Calculated properties

Q: What does GGA-PBEsol give for monoclinic Ag2CuAu9 [C2/m]?
A: The E_f is 0.0 eV per atom.

Q: What does PBEsol+DMFT give for tetragonal CrFe5Cu2 [I4/mmm]?
A: The largest paramagnetic-state d-shell local moment at long times is 1.935 μ_B, the largest instantaneous d-electron local moment is 2.589 μ_B and the mass enhancement factor is 4.412.

Task: estimate the r²SCAN result for trigonal W2Ge [P-31m].
Answer: volume 19 Å³/atom

Task: estimate the HSE06 result for tetragonal ScAl2Ga2N5 [I-4m2] (-0.5% biaxial strain in the (001) plane).
Answer: (001) out-of-plane strain 0.535 %

Task: estimate the vdW-DF-C09 result for monoclinic Mg2Pt2Ga3 [C2/m] (remark: doubtful: it includes the strain energy of another functional's geometry).
Answer: E_f -0.6 eV per atom

Task: estimate the rVV10 result for triclinic C16H12N8Se2 [P-1].
Answer: calculated minimum direct band gap 1.856 eV

Task: estimate the PBEsol+DMFT result for Mo3Cr2C2N3 [I4mm].
Answer: largest paramagnetic-state d-shell local moment at long times 2.849 μ_B and largest instantaneous d-electron local moment 3.080 μ_B

Q: What does LDA give for tetragonal P2S2Te [I4/mmm] (remark: doubtful: it includes the strain energy of another functional's geometry)?
A: The E_f is 0.2 eV per atom.